[DFT (PBEsol)] metallic rhodium (space group No. 225), Sn solute atom at the (111) surface, unreconstructed, with the B step (close-packed, with a triangular microfacet), on the vicinal (332) surface with terraces 12.3 Å wide, one Sn per 8.0 Å of step, with Sn as an adatom on the terrace, in an fcc hollow (remark: not checked against measurements; on a coarse k-mesh): E − E(adatom at its most stable terrace site) = 0.03 eV